- Li3Tl2Br5 in C2/m, biaxial ε∥ = +0.5%, (001) plane: PBEsol volume 27 Å³ per atom
- Ra4S3O in C2/m: r2SCAN+rVV10 volume 32 Å³ per atom
- TiTaN in P4/nmm: r2SCAN+rVV10+SOC volume 13 Å³ per atom
- ditin trioxide in C2/m, biaxial ε∥ = -2%, (001) plane: MACE-MPA-0+D3(BJ) (machine-learned potential) volume 15 Å³ per atom